Computed values

CaZnBi$_2$ [I4/mmm, No. 139] / r²SCAN+rVV10 / total magnetic moment per atom: 0.0 μ_B/atom
LiWRuRh [F-43m, No. 216] / hybrid DFT (HSE06) / total magnetic moment per atom: 0.0 μ_B/atom
KIn3Cl6 [Pmc21] / r²SCAN+rVV10 / total magnetic moment per atom: 0.0 μ_B/atom
Sr$_6$Mg$_{23}$Cd [Fm-3m, No. 225] / DFT (r2SCAN) / total magnetic moment per atom: 0.0 μ_B/atom
Li$_4$Nd$_3$Ge$_4$ [Immm, No. 71] / DFT (r2SCAN) (remark: 4f moments left out) / total magnetic moment per atom: 0.0 μ_B/atom
La$_2$Ni$_2$I [C2, No. 5] / DFT (r2SCAN) / total magnetic moment per atom: 0.0 μ_B/atom
Na$_2$In$_3$Ge$_3$ [P6$_3$cm, No. 185] / DFT (r2SCAN) / total magnetic moment per atom: 0.0 μ_B/atom
Ag$_2$PbTe$_2$ [P-3m1, No. 164] / DFT (r2SCAN) / total magnetic moment per atom: 0.0 μ_B/atom
TiTaN$_3$ [R-3, No. 148] / DFT (r2SCAN) / total magnetic moment per atom: 0.0 μ_B/atom
tetragonal Al$_2$S$_3$ / r²SCANh / total magnetic moment per atom: 0.0 μ_B/atom
Mg$_4$NiGe [P4/nbm, No. 125] / DFT (PBEsol) / total magnetic moment per atom: 0.0 μ_B/atom
Pt$_2$Ag$_2$Be [P6$_3$/mmc, No. 194] / DFT (r2SCAN) / total magnetic moment per atom: 0.0 μ_B/atom
In$_4$Al$_3$Si$_3$O$_{12}$Br [P-43n, No. 218] / r²SCAN+rVV10 / total magnetic moment per atom: 0.0 μ_B/atom
Mn$_2$Mo$_3$O$_8$ [P6$_3$mc, No. 186] / r²SCANh / total magnetic moment per atom: 0.0 μ_B/atom
Sc$_2$CoGa$_2$Al$_{10}$ [P4/mmm, No. 123] / DFT (PBEsol) / total magnetic moment per atom: 0.0 μ_B/atom
RbK3O [Cmcm] / DFT (PBEsol) / total magnetic moment per atom: 0.0 μ_B/atom
Tl2BiInSe4 [R-3m] / DFT (r2SCAN) / total magnetic moment per atom: 0.0 μ_B/atom
PbSb$_2$Te$_4$ [R-3m, No. 166] / r²SCAN+rVV10 / total magnetic moment per atom: 0.0 μ_B/atom
Zn$_2$GeSe$_4$ [I-42m, No. 121] / DFT (r2SCAN) / total magnetic moment per atom: 0.0 μ_B/atom
KNaRuOsO$_6$ [P6$_3$mc, No. 186] / r²SCAN+rVV10 / total magnetic moment per atom: 0.0 μ_B/atom
Mn$_2$GeO$_6$ [C2/m, No. 12] / hybrid DFT (HSE06) / total magnetic moment per atom: 0.7 μ_B/atom
YAlN$_2$ [P3$_1$21, No. 152] / DFT (r2SCAN) / total magnetic moment per atom: 0.0 μ_B/atom
K$_8$LiTe [P-3m1, No. 164] / DFT (r2SCAN) / total magnetic moment per atom: 0.0 μ_B/atom
Lu$_2$PSe [P6$_3$/mmc, No. 194] / r²SCAN+rVV10 / total magnetic moment per atom: 0.0 μ_B/atom